Q: What does HSE06 give for an N vacancy in a stack of amorphous HfO2 between TiN(111) electrodes with 5.2 more O per nm² (3.6 Å inside the electrode from interface 1, at a site bonded to 6 Ti, 8.6×10¹³ per cm²) (remark: one site in one model; run without spin; not checked against measurements)?
A: The formation energy at the electrode's Fermi level (against N2 molecules) is 2.68 eV.